DFT results

The Zn_Co defect in Hf₂Ir₂Co₂InAl in P4̄m2, #115 (1 in 8) was studied in PBEsol+DMFT, where its largest long-lived d-shell local moment in the paramagnetic state equals 0.824 Bohr magnetons and its maximum instantaneous local moment of a d shell equals 1.551 Bohr magnetons.
The (11-20) surface of Hf2ZrTiN4 in R-3m (6.3 Å film) was studied in PBEsol+DMFT, where its largest long-lived d-shell local moment in the paramagnetic state equals 0.172 Bohr magnetons, its maximum instantaneous local moment of a d shell equals 1.437 Bohr magnetons and its quasiparticle mass enhancement equals 1.057.